the reaction RuO(CH2CHCH2)* → Ru(CH2CHCH2)* + O* on Ru(0001) / harmonic transition-state theory on r2SCAN+rVV10//rev-vdW-DF2 (remark: the same calculation in rev-vdW-DF2 missed its lab check on barriers) / log10 of the forward rate constant in s⁻¹ at 200 °C 8.2 / log10 of the forward rate constant in s⁻¹ at 300 °C 9.2 / log10 of the forward rate constant in s⁻¹ at 400 °C 9.8 / log10 kb (s⁻¹ per site, unit coverages) at 300 °C 6.4
reaction Mo(PhEt)2* → Mo(cyclo[C(CHCH3)CHCHCHCHCH])(PhEt)* + H* on Mo(110) precovered with 9.1 NH per nm², 1.75 nm² cell, PhEt: ethylbenzene / harmonic transition-state theory on rev-vdW-DF2 (remark: this method missed its lab check on clean surfaces' barriers; the program warned about an electronic state; the layer rearranges into a higher form than its reference, and a lower one may exist; may be too fast, as any rise to the separated fragments isn't counted) / log10 of the forward rate constant in s⁻¹ at 200 °C 9.6 / log10 of the forward rate constant in s⁻¹ at 300 °C 10.0 / log10 of the forward rate constant in s⁻¹ at 400 °C 10.4
surface reaction Rh(CH2CHCH2)2(ads) + O(ads) → Rh(CH2CHCH2)(CH2CHCH)(ads) + OH(ads) on Rh(211) / harmonic transition-state theory on RPBE//rev-vdW-DF2 / log₁₀(k1/s⁻¹), forward step, per site with θ = 1 for each adsorbed reactant, T = 200 °C -0.4 / log₁₀(k1/s⁻¹), forward step, per site with θ = 1 for each adsorbed reactant, T = 300 °C 2.1 / log₁₀(k1/s⁻¹), forward step, per site with θ = 1 for each adsorbed reactant, T = 400 °C 3.8 / log10 kb (s⁻¹ per site, unit coverages) at 300 °C -0.8
decomposition of surface-bound N(CH3)2 to surface-bound CH3NCH2 and hydrogen adatom on Ir(111) / harmonic transition-state theory on r2SCAN+rVV10//rev-vdW-DF2 (remark: the same calculation in rev-vdW-DF2 missed its lab check on barriers) / log10 of the forward rate constant in s⁻¹ at 200 °C 10.1 / log10 of the forward rate constant in s⁻¹ at 300 °C 10.6 / log10 of the forward rate constant in s⁻¹ at 400 °C 10.9 / log10 kb (s⁻¹ per site, unit coverages) at 300 °C 4.7